Computed values

compound  symmetry  functional  result
Ag13Al5  Pm, monoclinic  r2SCAN  minimum silver–aluminum bond distance d_min 2.68 Å; closest Ag–Ag contact distance 2.75 Å
K2Tl3NpO6  C2/m, monoclinic  r2SCAN  cell volume per atom 19 Å³ per atom
Ca2TiPt7P3  I-4m2, tetragonal  r2SCAN  colour parameter L* 77; a* coordinate in CIELAB color space 0.00; b* coordinate in CIELAB colour space 2; C* value in CIELAB color space 2
ZnBeTe2  Pmc2_1, orthorhombic  r2SCAN+rVV10 shifted to the HSE06 gap  theoretical absorption onset energy minus bandgap 0.67 eV; optical absorption edge at 10 μm⁻¹ (direct transitions only) 3.90 eV; direct absorption coefficient at 589 nm 0.00 per μm; maximum theoretical PV efficiency for a 0.5-micrometer-thick absorber (direct absorption only) 3.5 %